L10 TiAl(111) under a thin melt-quenched Al2O3 layer, layer coverage 49 nm⁻², mean over 2 configurations, surface supercell area 111 Å² by r2SCAN (remark: a learned potential made the layer) -> mean Al-Al bond length between added atoms and the substrate 2.83 Å, mean Al-O bond length between added atoms and the substrate 1.88 Å, mean Ti-Al bond length between added atoms and the substrate 2.88 Å, mean Ti-O bond length between added atoms and the substrate 2.12 Å